Simulation summary

crystal & symmetry & system & functional & remark & result & measured \\
\hline
CaSnC2O6 & P2_1/c, monoclinic & - & r2SCAN+rVV10 & - & formation enthalpy -1.94 eV per atom & - \\
AlMn3V2 & P-3m1, trigonal & NSP calculation & r2SCAN meta-GGA & - & formation enthalpy -0.12 eV per atom & - \\
FeTe2 & Pnma, orthorhombic & (201) surface plane, NSP calculation & r2SCAN+rVV10 & - & WF 4.74 eV & - \\
Ti5NiN & Fd-3m & - & r2SCAN meta-GGA & the magnetic order is undecided & magnetic moment per atom 0.00 Bohr magnetons per atom & - \\
Al2RuO5 & C2/c & - & r2SCAN meta-GGA & - & mean atomic volume 9.5 A^3/atom & - \\
TiFe2As & I4/mmm & - & r2SCAN meta-GGA & - & max. atomic moment 1.45 μ_B; net magnetization 0.00 T; abs((N_↑ − N_↓)/(N_↑ + N_↓)) at EF 0.00 % & - \\
Fe4LiN4 & P-4, tetragonal & - & r2SCAN meta-GGA & - & volumetric mass density 5.13 g/cm3; formation energy with respect to competing phases 86 meV/atom; E_coh per atom 4.53 eV per atom; Fermi-level density of states 0.56 per eV per atom & - \\
AlPt3O2 & P-3m1, trigonal & - & r2SCAN meta-GGA & the magnetic order is undecided & magnetic moment per atom 0.07 Bohr magnetons per atom & - \\
Tc3Cu2Sr3O10 & P1, triclinic & - & r2SCAN+U & - & shear modulus of elasticity 71 GPa; Young's modulus (Y) 187 GPa & - \\
MnF3 & C2/c, monoclinic & - & HSE06+D3 & - & computed smallest valence-to-conduction band separation at the same k-point 3.63 eV; volumetric mass density 3.70 g/cm3; formation energy with respect to competing phases -106 meV/atom & density 3.701 g/cm³ (monoclinic, VF3 type, powder, 291 K, X-ray diffraction) \\
Mn3BN & Cmcm, orthorhombic & - & r2SCAN meta-GGA & - & compression modulus 147 GPa & - \\
SbC2N2F5 & Cmcm, orthorhombic & - & r2SCAN+rVV10 & - & compression modulus 13 GPa & - \\
Cu2Zr2O5 & P-1 & - & r2SCAN meta-GGA & - & formation enthalpy -2.52 eV per atom & - \\
BiCu8 & P3, trigonal & - & r2SCAN meta-GGA & - & volumetric mass density 9.34 g/cm3; formation energy with respect to competing phases 33 meV/atom; E_coh per atom 3.68 eV per atom; Fermi-level density of states 0.29 per eV per atom & - \\
Sn2BaAsN & C222_1, orthorhombic & - & r2SCAN meta-GGA & - & formation enthalpy -0.37 eV per atom & - \\
beta-NaFeO2-type InLiSe2 & - & - & HSE06 hybrid DFT & - & computed E_gap 2.66 eV & band gap 2.83 eV (298 K) \\